When Ca2SnTiO6 [P4/mmm, #123] is calculated with AM05+U (remark: doubtful), the hole eff. mass (directional harmonic avg.) is 1.134 m0.

When TiF2Cl2 [Cmmm] is calculated with rev-vdW-DF2, the volume is 22.7 Å^3/atom.

When WCl6 [Im-3m, #229] is calculated with HSE06@PBE, the computed band gap is 3.21 eV.

When TaNb3C2N2 [C2/m] (+4.5% biaxial strain in the (100) plane) is calculated with SevenNet-0 (machine-learned potential), the energy relative to the unstrained structure is 44.70 meV/atom and the average in-plane stress (tensile positive) is 14.23 GPa.

We ran PBEsol on Zr2Co2BiSb [R3m, #160] and found that its average electron effective mass is 1.68 m0.

When CoH [Fm-3m] is calculated with PBEsol, the net spin moment is 0.60 Bohr magnetons per atom.

We ran SevenNet-0 (machine-learned potential) on TaSbO5 [Pm, #6] (under biaxial strain of +1.6% in the (100) plane) (remark: doubtful) and found that its energy relative to the unstrained structure is 8.020 meV/atom and its average in-plane stress (tensile positive) is 5.647 GPa.

When In2Ga3AlN6 [Cm, #8] (under biaxial strain of +0.75% in the (100) plane) is calculated with BLYP (remark: doubtful), the hole eff. mass (directional harmonic avg.) is 0.376 m0.

We ran rVV10 on ZrPtS4 [C2/m, #12] (+0.8% [001] uniaxial strain) and found that its hole eff. mass (directional harmonic avg.) is 0.824 m0, its energy relative to the unstrained structure is 0.279 meV/atom and its uniaxial stress σ (positive in tension) is 0.573 GPa.

We ran MACE-MPA-0 (machine-learned potential) on InAlPAs [Pmm2, #25] (+1.5% biaxial strain in (001), no Poisson relaxation) and found that its energy relative to the unstrained structure is 5.360 meV/atom and its average in-plane stress (tensile positive) is 2.234 GPa.

When AlCu [R-3m, #166] (-1.2% [0001] uniaxial strain) is calculated with EAM (force field), the lowest Γ-point phonon frequency excluding acoustic modes (imaginary reported as negative) is 159.4 cm⁻¹.

When La2PbS4 [I-42d] (-2.4% biaxial strain in the (110) plane) is calculated with PBE (remark: doubtful: the k-points may have missed a band edge, or a crossing of bands), the average electron effective mass is 1.19 m0.

We ran PBEsol on half-Heusler LuPdBi and found that its volume is 23.5 Å^3/atom.

We ran PBE on MnRuNiGe [F-43m, #216] (with the lattice vectors of MnCoNiGe) and found that its net spin moment is 1.02 Bohr magnetons per atom.

We ran LDA on PdCl2 [P4_2/mnm, #136] and found that its crystal density is 4.967 g/cc, its nearest-neighbor distance averaged over all atoms is 2.414 Å, its cell length a is 5.677 Å, its unit-cell parameter c is 3.679 Å and its mean distance between the palladium site and the 6 closest atoms is 2.426 Å. As measured, PdCl2 (orthorhombic, Pnnm) has a density of 4 g/cm³ (291 K).

We ran PBEsol on Ti2SiGe [P2/m, #10] (under biaxial strain of +3% in the (001) plane) and found that its volume is 15.4 Å^3/atom.

We ran PBEsol on YGaO3 [C2/m] and found that its hole eff. mass (directional harmonic avg.) is 2.439 m0.

When In2Al2AsSb3 [Pmm2, #25] is calculated with vdW-DF-C09 (remark: doubtful: it includes the strain energy of another functional's geometry), the formation energy is -0.13 eV atom⁻¹.

When Fe4Co [Fmmm, #69] (under biaxial strain of -1% in the (001) plane) is calculated with PBEsol, the cell length a is 2.767 Å, the unit-cell parameter b is 3.925 Å, the unit-cell parameter c is 19.98 Å, the crystal density is 8.643 g/cc, the nearest-neighbor distance averaged over all atoms is 2.401 Å and the shortest Co nearest-neighbour distance is 2.401 Å.

When TlInNP [R3m] is calculated with LDA (remark: doubtful), the mean carrier speed at the Fermi energy is 4.129 10⁵ m/s.

We ran LDA on SnZnTe2 [P4mm] and found that its density of electronic states g(E) within roughly 0.2 eV on either side of the Fermi level is 0.413 states/eV per atom and its mean carrier speed at the Fermi energy is 5.931 10⁵ m/s.

When InScAl2N4 [P3m1] is calculated with PET-MAD-S 1.6 (machine-learned potential), the polycrystalline shear modulus in the Voigt-Reuss-Hill approximation is 76.03 GPa, the VRH Young's modulus is 198.8 GPa, the C11 is 280.2 GPa, the C12 is 119.0 GPa, the C13 is 112.8 GPa and the C33 is 299.6 GPa.

When InGa3O6 [Cm, #8] is calculated with RPBE (remark: doubtful: it includes the strain energy of another functional's geometry), the formation energy is -1.49 eV atom⁻¹.

We ran r2SCAN+D3(BJ) on Mo3ReS6Se2 [Cm] and found that its shortest Re nearest-neighbour distance is 2.356 Å and its longest Re bond length in the first coordination shell is 2.490 Å.

We ran HSE06@PBE on cubic GeTe (remark: doubtful: the step to a band edge, which was taken from another method's bands, may not hold here) and found that its computed band gap is 0.35 eV. As measured, GeTe (amorphous) has an optical gap of 0.7 eV (298 K, Tauc extrapolation, optical absorption).

When TiSi2O6 [C2, #5] is calculated with HSE06, the computed smallest direct gap is 6.080 eV.

We ran WC on Sb2FeGaO6 [R3] (remark: doubtful: the k-points may have missed a band edge, or a crossing of bands) and found that its hole eff. mass (directional harmonic avg.) is 2.057 m0.

We ran PBE on LiAgB2C2 [P-3m1, #164] and found that its density of electronic states g(E) within roughly 0.2 eV on either side of the Fermi level is 0.085 states/eV per atom.

We ran PBEsol on LaNiIn2 [Cmmm, #65] and found that its volume is 23.1 Å^3/atom.

We ran r2SCAN on La2Pb [P63/mmc] and found that its density of electronic states g(E) within roughly 0.2 eV on either side of the Fermi level is 1.627 states/eV per atom.

When Sc2InAl2N5 [R-3m] (+4.5% biaxial strain in the (0001) plane, other dimensions held) is calculated with PET-MAD-S 1.6 (machine-learned potential), the energy relative to the unstrained structure is 66.91 meV/atom and the average in-plane stress (tensile positive) is 20.96 GPa.

When KLaHfTiO6 [F-43m] (at 12 GPa) is calculated with r2SCAN, the cell length a is 7.850 Å, the crystal density is 6.871 g/cc, the nearest-neighbor distance averaged over all atoms is 2.096 Å, the shortest Ti nearest-neighbour distance is 1.914 Å, the longest Ti bond length in the first coordination shell is 1.914 Å and the volume strain εV is -5.427 %.